First-principles data

free-standing Hf0.5Zr0.5O2 slab (parent phase: polar orthorhombic Pca21, orientation: (111), cation layers: 5), spontaneous polarization along c, Hf/Zr/Hf/Zr plane sequence, 1 OH⁻/45 Å² added to the + face, 1 H⁺/45 Å² to the − face
functional: one-shot HSE06 on r2SCAN+rVV10 orbitals and geometries
remark: not checked against measurements
specific surface energy (mean of both faces, relative to the crystal and free H2O at 0 K): 0.95 J m⁻²
total energy referenced to the bulk monoclinic (P21/c) crystal and isolated H2O molecules at T = 0 K: 334.5 meV per cation
bulk energy difference ΔE, parent phase minus monoclinic (P21/c) phase: 66.1 meV per cation
energy of reaction of the pristine film with H2O, per charge pair formed on its faces (negative if exothermic): -1.971 eV

free-standing (101) slab of tetragonal (P42/nmc) HfO2 with 5 cation layers, Miller indices refer to a 3.6 × 3.6 × 5.2 Å cell, 1 O per 45 Å² cell on each surface replaced by 2 F each
functional: PBEsol on r2SCAN+rVV10 geometries
remark: not checked against measurements; it may have no barrier to the lower form; only metastable
specific surface energy (mean of both faces, relative to the crystal and free HF and H2O at 0 K): 0.39 J m⁻²
formation energy relative to bulk monoclinic P21/c and gas-phase HF and H2O at 0 K: 242.2 meV per cation
substitution energy per O replaced with 2 F, relative to the clean slab, with HF as reactant and H2O as by-product (negative if exothermic): -2.391 eV
absolute vacuum-level difference between the two surfaces: 0.00 eV

slab model of the monoclinic ZrO2 (111) surface (P21/c, free-standing, 5 cation layers), 49 Å² surface cell, 3 NH3 added to each of the top and bottom faces
functional: one-shot HSE06 on r2SCAN+rVV10 orbitals and geometries
remark: not checked against measurements
specific surface energy (mean of both faces, relative to the crystal and free NH3 at 0 K): 0.45 J m⁻²
total energy referenced to the bulk monoclinic (P21/c) crystal and isolated NH3 molecules at T = 0 K: 140.1 meV per cation
total-energy change on adsorption per NH3 added to the pristine slab (negative if stabilizing): -0.810 eV